strontium neptunium oxide Sr$_{2}$Np$_{2}$O$_{7}$ (P2$_{1}$/m) by r2SCAN -> 1D u$_{rms}$(Sr) at 0 K 0.040 Å, 1D u$_{rms}$(Np) at 0 K 0.026 Å, 1D u$_{rms}$(O) at 0 K 0.061 Å
BaSr$_{2}$MgSi$_{2}$O$_{8}$ (P$\bar{3}$m1) by r2SCAN -> 1D u$_{rms}$(Ba) at 0 K 0.039 Å, 1D u$_{rms}$(Sr) at 0 K 0.039 Å, 1D u$_{rms}$(Mg) at 0 K 0.048 Å, 1D u$_{rms}$(Si) at 0 K 0.040 Å, 1D u$_{rms}$(O) at 0 K 0.061 Å